r2SCAN run on Ba2Ir5Ga2 intermetallic (R-3m), (0001) slab finished: surface energy σ = 1.0 J m-2
r2SCAN run on V8C3O (P2) finished: ρ_calc = 5.97 g/cc, cohesive energy Ec = 6.05 eV per atom, DOS at the Fermi level = 0.425 per eV per atom
r²SCAN+rVV10 run on aluminum tin sulfide (Al2SnS4) (P4/n) finished: magnetization M = 0.0 μ_B/atom
r²SCAN+rVV10 run on thallium niobium sulfide (TlNb2S4) (R-3m) finished: ΔHf = -1.1 eV per atom
r2SCAN run on rhenium carbide (Re2C) (P6_3/mmc), (10-10) slab finished: E_vac − EF = 5.1 eV
r2SCAN run on Sc7As3Se (P4/nmm) finished: ρ_calc = 4.67 g/cc, energy above the lowest-energy combination of other phases = 19 meV/atom, cohesive energy Ec = 4.80 eV per atom, DOS at the Fermi level = 0.59 per eV per atom
r2SCAN run on Li7Ba6Cu3MgGe4Si2S24 (P1) finished: incompressibility = 44 GPa
r²SCAN+rVV10 run on potassium nickel telluride (K2NiTe2) (Immm) finished: magnetization M = 0.0 μ_B/atom
RPA, on RPBE's structures run on scandium titanium tungsten nitride (Sc3Ti4WN8) (R-3m), (01-12) slab finished: RPA adsorption energy of CO = -1.31 eV
r²SCAN+rVV10 run on Sn4SF6 (R3) finished: ρ_calc = 4.98 g/cc, energy above the lowest-energy combination of other phases = 53 meV/atom, cohesive energy Ec = 4.03 eV per atom
r²SCAN+rVV10 run on (N2O)(SO2F2)3 (P1) finished: atomic volume = 14 Å^3/atom
r2SCAN run on Na2CuN (P-3m1) finished: incompressibility = 58 GPa
r²SCAN+rVV10, at 300 K with vibrations run on barium rhodium antimonide (BaRh2Sb2) (C2/c) finished: mean atomic volume at T = 300 K (r²SCAN, lattice vibrations included) = 24.84 Å^3/atom
PBEsol run on potassium gallium tungsten nitride (K3GaWN4) (Pnna) finished: magnetization M = 0.0 μ_B/atom
r2SCAN run on Ba2C6O (P-3m1) finished: magnetization M = 0.0 μ_B/atom
r2SCAN run on Ba3LaCu4OSe4F3 (P-1) finished: ΔHf = -2.2 eV per atom